crystal, space group, system, functional, result, expt.
PbZnSSe, P3m1, +1.5% uniaxial strain along [0001], rev-vdW-DF2, lattice constant a 3.927 Å; lattice constant c 7.431 Å; density 6.418 g/cm³; mean distance to the nearest neighbour 2.599 Å; shortest distance from Se to its first shell of neighbours 2.836 Å; longest distance from Se to its first shell of neighbours 3.212 Å, -
LaYCu2Sb4 (lanthanum yttrium copper antimonide), P4mm, -, GGA-PBEsol, lattice constant a 4.291 Å; lattice constant c 9.977 Å; density 7.611 g/cm³; mean distance to the nearest neighbour 2.871 Å; shortest distance from Cu to its first shell of neighbours 2.635 Å; longest distance from Cu to its first shell of neighbours 2.636 Å, -
In6Ga2Se5S3, P3m1, -, PBE+D3(BJ), lattice constant a 3.908 Å; lattice constant c 32.49 Å; density 5.098 g/cm³; mean distance to the nearest neighbour 2.569 Å; shortest distance from Ga to its first shell of neighbours 2.521 Å; longest distance from Ga to its first shell of neighbours 2.630 Å, -
tungsten mononitride, P63mc, +1% uniaxial deformation along [0001], GGA-PBEsol, lattice constant a 5.656 Å; lattice constant c 5.797 Å; density 16.37 g/cm³; mean distance to the nearest neighbour 2.158 Å; shortest distance from W to its first shell of neighbours 2.152 Å; longest distance from W to its first shell of neighbours 2.220 Å, "unstrained WN (hexagonal, P-6m2): density 15940 kg/m³"